BF<sub>3</sub>/bixbyite-In<sub>2</sub>O<sub>3</sub>(111) (clean surface) (not dissociated, surface concentration 0.56E14 cm-2) was studied in r2SCAN+rVV10, where its shortest bond from adsorbate F to surface In equals 2.19 Å, its shortest bond from adsorbate B to surface O equals 1.46 Å and its largest change in B-F bond length on adsorption equals 0.234 Å.